Computed values

| formula | case | method | remark | core-level Hf 4f7/2 binding-energy shift (relative to the substrate's own line) [eV] |
|---|---|---|---|---|
| hydroxylated monoclinic HfO2(-111), with 2.3 terminal OH, 2.3 bridging OH and 2.3 H2O per nm² | surface Hf atom (bonded to 6 O, and to C of the adsorbate; 2.0 Å below the adsorbate-free surface's top heavy atom) beside intact adsorbed hexafluoroacetylacetone (enol), coverage 0.76 per nm² | PBEsol ΔSCF on r2SCAN+rVV10 geometries | its lab check passed, but had no case like this; at best metastable, as a reacted form is lower; a bond of the surface opens; less sure for a transition metal in a compound | 0.09 |